Sr₂CaB₂O₆ (C2/m, No. 12) / r2SCAN / frequency of the strongest IR mode 1259 cm⁻¹ / intensity of the strongest IR band 2517 km/mol / combined IR intensity of all vibrational modes 7776 km/mol / ω_LO,max 1377 cm⁻¹
AlPS4 (P-42c) / r²SCAN+rVV10 and r²SCAN / frequency of the strongest IR mode 449 cm⁻¹ / intensity of the strongest IR band 1455 km/mol / combined IR intensity of all vibrational modes 2055 km/mol / ω_LO,max 599 cm⁻¹
AgCuGaF₆ (silver copper gallium fluoride) (C2/c, No. 15) / r²SCAN and HSE06 / frequency of the strongest IR mode 412 cm⁻¹ / intensity of the strongest IR band 364 km/mol / combined IR intensity of all vibrational modes 1805 km/mol / ω_LO,max 576 cm⁻¹
WMoS₄ (tungsten molybdenum sulfide) (Amm2, No. 38) / r²SCAN+rVV10 and r²SCAN / frequency of the strongest IR mode 381 cm⁻¹ / intensity of the strongest IR band 20.7 km/mol / combined IR intensity of all vibrational modes 57.5 km/mol / ω_LO,max 459 cm⁻¹
YbI2 (P-3m1) / r²SCAN+rVV10 and r²SCAN / frequency of the strongest IR mode 98 cm⁻¹ / intensity of the strongest IR band 115 km/mol / combined IR intensity of all vibrational modes 135 km/mol / ω_LO,max 134 cm⁻¹
BaZrN₂ (barium zirconium nitride) (P4/nmm, No. 129) / r2SCAN / frequency of the strongest IR mode 396 cm⁻¹ / intensity of the strongest IR band 3762 km/mol / combined IR intensity of all vibrational modes 6540 km/mol / ω_LO,max 746 cm⁻¹
Ba₂CaUO₆ (barium calcium uranium oxide) (P2₁/c, No. 14) / r2SCAN / frequency of the strongest IR mode 517 cm⁻¹ / intensity of the strongest IR band 1441 km/mol / combined IR intensity of all vibrational modes 7923 km/mol / ω_LO,max 659 cm⁻¹
lithium hexafluorotantalate (R3̄, No. 148) / r2SCAN / frequency of the strongest IR mode 573 cm⁻¹ / intensity of the strongest IR band 817 km/mol / combined IR intensity of all vibrational modes 2587 km/mol / ω_LO,max 674 cm⁻¹
YLaTeO₆ (P3̄1c, No. 163) / r2SCAN / frequency of the strongest IR mode 393 cm⁻¹ / intensity of the strongest IR band 1601 km/mol / combined IR intensity of all vibrational modes 7505 km/mol / ω_LO,max 709 cm⁻¹
GaAg₂BSe₄ (I4̄, No. 82) / r2SCAN / frequency of the strongest IR mode 536 cm⁻¹ / intensity of the strongest IR band 850 km/mol / combined IR intensity of all vibrational modes 1829 km/mol / ω_LO,max 550 cm⁻¹
γ-lithium beryllium silicate / r2SCAN / frequency of the strongest IR mode 908 cm⁻¹ / intensity of the strongest IR band 619 km/mol / combined IR intensity of all vibrational modes 5362 km/mol / ω_LO,max 1079 cm⁻¹
sodium hexafluoroferrate (P2₁/c, No. 14) / r²SCAN+U and HSE06 / frequency of the strongest IR mode 461 cm⁻¹ / intensity of the strongest IR band 365 km/mol / combined IR intensity of all vibrational modes 2091 km/mol / ω_LO,max 574 cm⁻¹
La₂ZnO₄ (lanthanum zinc oxide) (Pnma, No. 62) / r2SCAN / frequency of the strongest IR mode 251 cm⁻¹ / intensity of the strongest IR band 1092 km/mol / combined IR intensity of all vibrational modes 5185 km/mol / ω_LO,max 673 cm⁻¹
scheelite-type rubidium periodate / r2SCAN / frequency of the strongest IR mode 853 cm⁻¹ / intensity of the strongest IR band 595 km/mol / combined IR intensity of all vibrational modes 1398 km/mol / ω_LO,max 884 cm⁻¹
Ba₇Ti₂Ta₄O₂₁ (barium titanium tantalum oxide) (R3̄m, No. 166) / r2SCAN / frequency of the strongest IR mode 199 cm⁻¹ / intensity of the strongest IR band 12227 km/mol / combined IR intensity of all vibrational modes 41519 km/mol / ω_LO,max 867 cm⁻¹
Sr₂CaSb₂ (strontium calcium antimonide) (P3̄m1, No. 164) / r²SCAN+rVV10 and r²SCAN / frequency of the strongest IR mode 124 cm⁻¹ / intensity of the strongest IR band 700 km/mol / combined IR intensity of all vibrational modes 1156 km/mol / ω_LO,max 177 cm⁻¹
La₂MgZnSe₅ (lanthanum magnesium zinc selenide) (Cmc2₁, No. 36) / r2SCAN / frequency of the strongest IR mode 176 cm⁻¹ / intensity of the strongest IR band 512 km/mol / combined IR intensity of all vibrational modes 2937 km/mol / ω_LO,max 264 cm⁻¹
MoBaSbO₆ (P312, No. 149) / r²SCAN+U and HSE06 / frequency of the strongest IR mode 419 cm⁻¹ / intensity of the strongest IR band 2353 km/mol / combined IR intensity of all vibrational modes 7141 km/mol / ω_LO,max 694 cm⁻¹
Ta₂Ru₃Sn₂ intermetallic (R3m, No. 160) / r2SCAN / frequency of the strongest IR mode 186 cm⁻¹ / intensity of the strongest IR band 1073 km/mol / combined IR intensity of all vibrational modes 5868 km/mol / ω_LO,max 279 cm⁻¹
cobalt pyrophosphate (P1̄, No. 2) / PBEsol+U / frequency of the strongest IR mode 1016 cm⁻¹ / intensity of the strongest IR band 2245 km/mol / combined IR intensity of all vibrational modes 9338 km/mol / ω_LO,max 1201 cm⁻¹
HfSn2F8 (C2/m) / r²SCAN+rVV10 and r²SCAN / frequency of the strongest IR mode 418 cm⁻¹ / intensity of the strongest IR band 969 km/mol / combined IR intensity of all vibrational modes 4481 km/mol / ω_LO,max 572 cm⁻¹
SrBi2O4 (R-3m) / r²SCAN+rVV10 and r²SCAN / frequency of the strongest IR mode 345 cm⁻¹ / intensity of the strongest IR band 2151 km/mol / combined IR intensity of all vibrational modes 4519 km/mol / ω_LO,max 696 cm⁻¹
YAgTe₂ (yttrium silver telluride) (P4̄2₁m, No. 113) / r²SCAN+rVV10 and r²SCAN / frequency of the strongest IR mode 165 cm⁻¹ / intensity of the strongest IR band 344 km/mol / combined IR intensity of all vibrational modes 989 km/mol / ω_LO,max 197 cm⁻¹
EuIBr (Pnma, No. 62) / r²SCAN+rVV10 and HSE06 / frequency of the strongest IR mode 76 cm⁻¹ / intensity of the strongest IR band 51.4 km/mol / combined IR intensity of all vibrational modes 249 km/mol / ω_LO,max 153 cm⁻¹
Cd₂TeSe (P3m1, No. 156) / r²SCAN+rVV10 and r²SCAN / frequency of the strongest IR mode 157 cm⁻¹ / intensity of the strongest IR band 182 km/mol / combined IR intensity of all vibrational modes 555 km/mol / ω_LO,max 196 cm⁻¹ [expt.: CdSe0.5Te0.5 (alloy, wurtzite, P63mc): zone-centre LO phonon 157 cm⁻¹ (single crystal, 300 K, CdTe-like mode, average of A1 and E1, far-infrared reflectivity)]
Sr3FeScO6 (R-3c) / r²SCAN+U and HSE06 / frequency of the strongest IR mode 249 cm⁻¹ / intensity of the strongest IR band 3571 km/mol / combined IR intensity of all vibrational modes 8602 km/mol / ω_LO,max 611 cm⁻¹
double perovskite NbAlCa₂O₆ / r2SCAN / frequency of the strongest IR mode 299 cm⁻¹ / intensity of the strongest IR band 1346 km/mol / combined IR intensity of all vibrational modes 11705 km/mol / ω_LO,max 798 cm⁻¹
PdLaSbO₆ (P312, No. 149) / r2SCAN / frequency of the strongest IR mode 493 cm⁻¹ / intensity of the strongest IR band 2288 km/mol / combined IR intensity of all vibrational modes 6528 km/mol / ω_LO,max 682 cm⁻¹
MgV₂O₄ (magnesium vanadium oxide) (I4₁/a, No. 88) / PBEsol+U / frequency of the strongest IR mode 441 cm⁻¹ / intensity of the strongest IR band 1783 km/mol / combined IR intensity of all vibrational modes 5263 km/mol / ω_LO,max 696 cm⁻¹
SnNbO4 (Cm) / r2SCAN / frequency of the strongest IR mode 497 cm⁻¹ / intensity of the strongest IR band 1478 km/mol / combined IR intensity of all vibrational modes 10228 km/mol / ω_LO,max 863 cm⁻¹
β-copper(I) thiocyanate (P6₃mc, No. 186) / r2SCAN / frequency of the strongest IR mode 2197 cm⁻¹ / intensity of the strongest IR band 326 km/mol / combined IR intensity of all vibrational modes 403 km/mol / ω_LO,max 2206 cm⁻¹
VCsOF₃ (Pbam, No. 55) / r²SCAN+U and HSE06 / frequency of the strongest IR mode 472 cm⁻¹ / intensity of the strongest IR band 419 km/mol / combined IR intensity of all vibrational modes 2020 km/mol / ω_LO,max 1045 cm⁻¹